At the r2SCAN meta-GGA level, Ca2PdNiZn (space group Imm2) (at 10 GPa) shows a wavenumber of the lowest-lying optical phonon at the Brillouin zone centre (negative if imaginary) of 111.3 cm-1.
According to DFT (PBEsol), Ga2Au3Sr (space group P6/mmm, hexagonal) has a bulk modulus B_0 of 90 GPa.
According to MACE-MPA-0 (machine-learned potential), CrZnF6 (space group R-3, rhombohedral) (+1.2% uniaxial strain along [0001]) has a strain energy of 0.362 meV per atom and a uniaxial stress (+ tensile, − compressive) of 0.723 GPa.
At the HSE06 hybrid DFT level, TiZr2HfO8 (space group I-42m, tetragonal) (+2% biaxial strain in the (001) plane) shows a unit-cell edge length a of 5.121 angstrom, a c of 10.29 angstrom, a volumetric mass density of 6.603 g cm⁻³, an average nearest-neighbour interatomic distance of 1.990 angstrom, a minimum distance from Hf to its nearest neighbors of 2.193 angstrom and a longest Hf bond length in the first coordination shell of 2.227 angstrom.
At the HSEsol+SOC level, Sn2Hf (space group Cmcm, orthorhombic) shows a mean atomic volume of 22.0 Å³/atom.
According to DFT-LDA, SnAlTe3 (space group P-31m, trigonal) has a wavenumber of the lowest-lying optical phonon at the Brillouin zone centre (negative if imaginary) of 30.50 cm-1.
At the DFT (PBEsol) level, PbSnSi2O8 (space group C2/m, monoclinic) shows a harmonic average of the effective mass of holes over crystal directions of 1.425 m_e, a Voigt–Reuss–Hill shear modulus of 106.9 GPa, a Young's modulus (Voigt–Reuss–Hill average) of 276.4 GPa, a Poisson's ratio (Hill) of 0.292 and a polycrystalline longitudinal elastic wave velocity v_l of 7.307 km s⁻¹.
At the PBE0-1/3 level, SnSrSeO6 (space group P312, trigonal) shows a mean atomic volume of 13.5 Å³/atom.